{"compound": "amorphous InGaZnO4 with a low mass density of 4.75 g cm⁻³", "system": "In atom (neighbours O at 2.06, 2.10, 2.11, 2.15 and 2.41 Å; nearest metal In at 3.09 Å; 2.15 Å from the defect) at an O vacancy (charge +1; the missing O was bonded to 3 In; nearest metals In at 2.1 Å, In at 2.3 Å, In at 2.5 Å, Ga at 3.2 Å and Zn at 3.6 Å)", "method": "HSE06 on r²SCAN geometries", "remark": "not checked against measurements; a learned potential made the glass; it may ionize in a larger cell; this method's Ga and In couplings were 30 to 70% too small in two measured radicals; the isotropic part lacks core polarization; this form is never the stable one in HSE06", "isotropic ¹¹⁵In HFCC [MHz]": 840, "¹¹⁵In hyperfine interaction along the principal axis of weakest coupling [MHz]": 825, "¹¹⁵In hyperfine interaction along the principal axis of second-strongest coupling [MHz]": 826, "principal ¹¹⁵In hyperfine coupling constant of greatest magnitude [MHz]": 868}
{"compound": "N-for-O substitution in amorphous Ga-Zn oxide with 2 Ga to every 1 Zn", "system": "at an O site originally bonded to Ga at 1.87 Å, Ga at 1.90 Å, Ga at 1.94 Å, Fermi level at the conduction band minimum, against ½N2 and ½O2", "method": "DD-PBE0", "remark": "a learned potential made the glass; not checked against measurements, and a related check on crystals missed; a single hole may be bound too weakly; one site in one model", "formation energy in charge state 0 [eV]": 4.36}
{"compound": "wurtzite AlN with La on 8.33% of the cation sites", "system": "(0001) film at +3% biaxial strain, one quasi-random Al44La4N48 cell", "method": "DFT-LDA", "remark": "not checked against measurements", "lattice parameter a [angstrom]": 3.256, "c [angstrom]": 4.925}
{"compound": "the reaction CHCHCH* → C2H2* + CH* on Ni/Si-terminated NiSi(111) precovered with 13.0 Si per nm²", "system": "1.16 nm² cell", "method": "rev-vdW-DF2", "remark": "not checked against measurements", "ΔE of reaction with adsorbates at infinite separation [eV]": 0.19}
{"compound": "α-cristobalite SiO2(101) slab with single (Q3) silanols at a coverage of 4.9 nm⁻²", "system": "C atom (in C7H12NZr; bonded to 3 H and N; one of 2 alike) of the adsorbed product of the step O-Zr(C5H5)(NMe2)2* → O-ZrH(C5H5)(NMe2)* + MeN=CH2 (earlier: ZrCp(NMe2)3 binds at O-H and loses NMe2 as HNMe2), coverage 0.61 per nm²", "method": "r²SCAN ΔSCF on r²SCAN+rVV10 geometries", "remark": "not checked against measurements; the product may have lower forms", "C 1s CLS w.r.t. C coordinated to 3 H and 1 N in the free CpZr(NMe2)3 molecule [eV]": 0.05, "initial-state part of the C 1s shift (relative to C bonded to 3 H and N in gaseous ZrCp(NMe2)3) [eV]": 0.66, "final-state (screening) part of the C 1s shift (relative to C bonded to 3 H and N in gaseous ZrCp(NMe2)3) [eV]": -0.61}
{"compound": "gaseous CoCp(PH3)⁺", "system": "quartet, cation of: (cyclopentadienyl)(phosphine)cobalt", "method": "B2GP-PLYP-D3(BJ)//ωB97X-D3(BJ)", "remark": "the doublet is spin-contaminated, so the true gap may differ much", "electronic energy of the doublet relative to the quartet [eV]": 0.49}
{"compound": "H + As system (two neutral atoms in free space)", "system": "lowest electronic state found, spin-unrestricted", "method": "scalar-relativistic r²SCAN", "spin-squared expectation value ⟨S²⟩ at 1.2 Å": 2.01, "spin-squared expectation value ⟨S²⟩ at 1.3 Å": 2.01}
{"compound": "bare (110) face of tungsten", "system": "MoF6 adsorbed on a full inhibitor layer of bis(dimethylamino)dimethylsilane (bound by SiMe2(NMe2)2 → SiC4H12N* + C2H6N*; 1.3 per nm²), 1.48 nm² cell, gas at 10 Pa", "method": "transition-state theory on rev-vdW-DF2//r²SCAN+rVV10", "remark": "not checked against measurements; with estimated vibrations", "log₁₀ of the equilibrium fractional surface coverage of the undissociated molecule at 400 °C, reactions excluded": 0.0}